Formula  Symmetry  Case  Theory  Result
Li2CuO2  C2/m  double counting: following, bands: pbesol, kelvin: 600  PBEsol+DMFT at 600 K, paramagnetic  maximum persistent local moment μ_loc (one Cartesian component, paramagnetic DMFT) 0.86 μB; largest unscreened (instantaneous) local moment along one axis within DMFT 0.94 μB
molybdenum pentoxide  C2/c  double counting: following, kelvin: 600  r²SCAN+DMFT at 600 K, paramagnetic  maximum persistent local moment μ_loc (one Cartesian component, paramagnetic DMFT) 2.50 μB; largest unscreened (instantaneous) local moment along one axis within DMFT 2.73 μB
vanadium monoxide  P6_3/mmc  double counting: following, bands: r2scan, kelvin: 600  r²SCAN+DMFT at 600 K, paramagnetic  maximum persistent local moment μ_loc (one Cartesian component, paramagnetic DMFT) 2.80 μB; largest unscreened (instantaneous) local moment along one axis within DMFT 2.89 μB
Cu2PbCaF8  P4/mcc  double counting: following, bands: r2scan, kelvin: 600  r²SCAN+DMFT at 600 K, paramagnetic  maximum persistent local moment μ_loc (one Cartesian component, paramagnetic DMFT) 0.94 μB; largest unscreened (instantaneous) local moment along one axis within DMFT 0.97 μB
NiMg6NaO8  I4/mmm  double counting: following, bands: r2scan, kelvin: 600  r²SCAN+DMFT at 600 K, paramagnetic  maximum persistent local moment μ_loc (one Cartesian component, paramagnetic DMFT) 0.95 μB; largest unscreened (instantaneous) local moment along one axis within DMFT 1.30 μB
MgFeMoO4  Imma  double counting: following, kelvin: 600  r²SCAN+DMFT at 600 K, paramagnetic  maximum persistent local moment μ_loc (one Cartesian component, paramagnetic DMFT) 4.75 μB
O'3-NaNiO2  C2/m  double counting: following, bands: r2scan, kelvin: 600  r²SCAN+DMFT at 600 K, paramagnetic  maximum persistent local moment μ_loc (one Cartesian component, paramagnetic DMFT) 1.00 μB; largest unscreened (instantaneous) local moment along one axis within DMFT 1.30 μB
Cu4O3(O2)  C2/c  double counting: following, bands: pbesol, kelvin: 600  PBEsol+DMFT at 600 K, paramagnetic  maximum persistent local moment μ_loc (one Cartesian component, paramagnetic DMFT) 0.86 μB; largest unscreened (instantaneous) local moment along one axis within DMFT 0.94 μB
vanadium sesquioxide  Pbcn  double counting: following, kelvin: 600  r²SCAN+DMFT at 600 K, paramagnetic  maximum persistent local moment μ_loc (one Cartesian component, paramagnetic DMFT) 1.92 μB; largest unscreened (instantaneous) local moment along one axis within DMFT 2.14 μB
CuHgO2  I41/a  double counting: following, kelvin: 600  PBEsol+DMFT at 600 K, paramagnetic  maximum persistent local moment μ_loc (one Cartesian component, paramagnetic DMFT) 0.80 μB; largest unscreened (instantaneous) local moment along one axis within DMFT 0.93 μB
TiCuLa2O6  P2_1/c  double counting: following, kelvin: 600  r²SCAN+DMFT at 600 K, paramagnetic  maximum persistent local moment μ_loc (one Cartesian component, paramagnetic DMFT) 0.82 μB